Calculations on BaZrTe3 (No. 62) with Boltzmann equation in the hybrid HSE06 yield a relative weight of the Wigner coherence term in κ_lat at 300 K (BTE with the HSE06 hybrid functional) of 13.67 % and an avg. phonon linewidth/frequency (300 K, BTE, HSE06) of 2.86 %.

Calculations on CaIrB (No. 62) with r2SCAN yield a bulk modulus of 75 GPa.

In experiments on Co2Al5 (P63/mmc), the density is 4.329 g/cm³ (X-ray). With r2SCAN, we obtain for Co2Al5 (No. 194) a mass per unit volume of 4.45 g/cc, an E_hull (compound itself excluded from the hull) of -17 meV per atom, an atomization energy per atom of 4.32 eV per atom and a density of states at the Fermi level of 0.12 per eV per atom.

With r2SCAN, we obtain for Sr4Zn (105) (No. 139) a specific surface energy of 0.45 J/m^2.

With r2SCANh, of the electrons alone, at long wavelengths, we obtain for TlGaO2 (No. 46) a double refraction of 0.158 and a refraction index of 2.218.

Calculations on Tl3Mn2F7 (I4/mmm) with HSE06 yield a calculated electronic band gap of 3.87 eV.

Calculations on wurtzite-derived Mg2SbN3 (Cmc21) with HSE06 yield a calculated lowest direct bandgap of 2.77 eV, a calculated band gap in the presence of spin-orbit coupling of 2.77 eV, a mass per unit volume of 4.38 g/cc and an E_hull (compound itself excluded from the hull) of 43 meV per atom.

With HSE06, we obtain for Zn2TiO4 (No. 95) a high-frequency dielectric constant ε∞ of 4.34, a frequency of the softest optical mode at the Brillouin-zone center of 89 cm⁻¹ and a highest Γ-point phonon frequency including LO–TO splitting of 740 cm⁻¹.

Calculations on Ba5CrN5 (No. 12) with r2SCAN yield a r2SCAN high-frequency relative permittivity of 11.27.

With r2SCAN, intrinsic part, bands filled at 300 K, we obtain for CaHf2P3 (No. 164) a r2SCAN spin Hall conductivity with spin polarization parallel to the spin current of 8 ħ/e S/cm and a σSH (r2SCAN) of -29 ħ/e S/cm.

With HSE06, we obtain for KScW2O8 (No. 164) a calculated lowest direct bandgap of 5.81 eV.

Calculations on Sr2MgUO6 (No. 14) with r2SCAN yield a magnetic moment per atom of 0.00 μB/atom.

With r2SCAN+rVV10, we obtain for pseudowollastonite (CaSiO3) (No. 15) a frequency of the softest optical mode at the Brillouin-zone center of 75 cm⁻¹ and a highest Γ-point phonon frequency including LO–TO splitting of 1176 cm⁻¹.

Calculations on Na2CdSn3O8 (No. 166) with HSE06 yield a calculated lowest direct bandgap of 3.15 eV, a mass per unit volume of 5.54 g/cc and an E_hull (compound itself excluded from the hull) of 13 meV per atom.

With Meep, on r2SCAN with the gap of HSE06, we obtain for BaBe3O4 (No. 190) a WGP extinction ratio at 248 nm of 0.1 dB and a 248 nm transmittance as a wire-grid polarizer of 99 %.

Calculations on cubic In2Ge2O7 with Boltzmann equation in the hybrid HSE06 yield a mean fractional phonon linewidth ⟨Γ/ω⟩ at T = 300 K from HSE06 of 8.6 %.

With r2SCAN, we obtain for La2HfO5 (No. 62) a LTC in the direction of easiest heat flow at 300 K from the phonon Boltzmann equation at the r2SCAN level of 2.22 W/m·K.

Calculations on In2AlP3 (112) (No. 119) with r2SCAN yield a specific surface energy of 1.03 J/m^2.

Calculations on Zr6AuBi2 (No. 189) with r2SCAN yield a mass per unit volume of 9.29 g/cc, an E_hull (compound itself excluded from the hull) of -25 meV per atom, an atomization energy per atom of 5.14 eV per atom and a density of states at the Fermi level of 0.63 per eV per atom.

Calculations on V3Mn4Al (Pmmm) with r2SCAN+rVV10 yield an average volume per atom of 13.4 Å³/atom.

With Boltzmann equation in the hybrid HSE06, we obtain for CaV2O6 (No. 12) (temperature: 300) a direction-averaged lattice thermal conductivity κ_lat at 300 K from the HSE06 phonon BTE of 3.65 W/m·K, a LTC in the most thermally resistive direction at 300 K from the phonon Boltzmann equation at the HSE06 level of 1.85 W/m·K, a HSE06 Boltzmann-transport lattice thermal conductivity anisotropy (highest/lowest direction) at 300 K of 3.18, an avg. phonon linewidth/frequency (300 K, BTE, HSE06) of 3.78 % and a relative weight of the Wigner coherence term in κ_lat at 300 K (BTE with the HSE06 hybrid functional) of 11.55 %.

With Boltzmann equation in r2SCAN, with Bi's mass set to 88.9, we obtain for monoclinic perovskite BiScO3 (temperature: 300, mass of: Bi, mass: 88.9) a relative coherence contribution to the lattice thermal conductivity at 300 K (BTE, r2SCAN, one element's mass changed) of 18.01 %, a r2SCAN BTE 4ph share of heat-carrying phonon scattering at T = 300 K with mass substitution on one element of 14.1 %, a mean free path above which phonons carry half of the heat at 300 K (Boltzmann transport equation, r²SCAN, altered mass for one element) of 18.4 nm, a lattice thermal conductivity along the a axis at 300 K from the Boltzmann transport equation in r2SCAN with the atomic mass of one element changed of 3.27 W/m·K, a κl,b (300 K, BTE, r2SCAN, mass substitution on one element) of 2.81 W/m·K and a lattice thermal conductivity along the c axis at 300 K (BTE, r2SCAN, one element's mass modified) of 2.81 W/m·K.

With AMSET (on r2SCAN's bands), we obtain for Sb2O(SO4)2 (No. 92) an electron mobility (μe) in the PD of 1.3 cm²/(V s) and a μp in the photodiode of 2.1 cm²/(V s).

Calculations on AgCuCdSiSe4 (No. 82) (temperature: 300) with HSE06 yield a κL,c (300 K, BTE, HSE06) of 1.32 W/m·K.

Calculations on Ga2TiO5 (No. 62) with r2SCAN yield a r2SCAN high-frequency relative permittivity of 5.01.

Calculations on ZrNbFe4 (311) (No. 216) with r2SCAN yield a specific surface energy of 2.52 J/m^2.

Calculations on SrCaFeTaO6 (P21) with HSE06 yield a calculated lowest direct bandgap of 3.72 eV.

With r2SCAN, we obtain for TbMn2Ge2 (No. 139) a bulk modulus of 86 GPa.

With r2SCAN, we obtain for BaYSi4N7 (11-20) (No. 186) a specific surface energy of 1.80 J/m^2.

With r2SCAN+U, we obtain for Li7Cu5Mn12O32 (No. 1) a calculated electronic band gap of 0.38 eV.

With r2SCAN, we obtain for Ti10Ge3As3 (10-12) (No. 189) a WF of 4.12 eV.

With HSE06, we obtain for CdSnGeAsP (No. 1) a formation energy per atom of -0.04 eV per atom.